Computed values

formula, case, method, remark, log10 of the rate constant of the reaction from the adsorbed state in s⁻¹ (250 °C)
"OH-covered m-HfO2(-111) (terminal hydroxyls: 2.3 nm⁻², bridging hydroxyls: 2.3 nm⁻²)", "reaction O-H* + Ru(EtCp)2 → O-Ru(EtCp)* + EtCpH (Ru(EtCp)2 = bis(ethylcyclopentadienyl)ruthenium) at a full inhibitor layer of (dimethylamino)trimethylsilane (bound by SiMe3(NMe2) + H* → SiC3H9* + C2H7N; 3.1 per nm²), 1.31 nm² periodic slab, gas held at 10 Pa", transition-state theory on ωB97M-V//r²SCAN+rVV10, "not checked against measurements; crowded by its periodic images; from a constrained structure, not a true saddle; with estimated vibrations", -48.8
"W (110), bare", "reaction Hf(NMe2)4 → Hf(NMe2)3* + NMe2* (Hf(NMe2)4 = tetrakis(dimethylamido)hafnium) at a full inhibitor layer of imidazole (bound by imidazole → C3H3N2* + ½ H2; 6.1 per nm²), 1.48 nm² periodic slab, gas held at 10 Pa", transition-state theory on optB88-vdW//r²SCAN+rVV10, "not checked against measurements; from a constrained structure, not a true saddle; with estimated vibrations", -47.2